Within PBEsol ΔSCF on r2SCAN+rVV10 geometries, a Y atom (in C10H10Y; bonded to 10 C, and to 2 O of the surface) of the adsorbed product of the step O-H* + YCp3 → O-Y(C5H5)2* + CpH on (101)-oriented α-cristobalite SiO2 with a single-silanol surface concentration of 4.9 × 10¹⁴ cm⁻² (coverage 0.61 per nm²) (remark: not checked against measurements; the product may have lower forms; less sure for a transition metal in a compound) is found to have a core-level Y 3d5/2 binding-energy shift (relative to Y bonded to 15 C in gaseous YCp3) of -0.35 eV.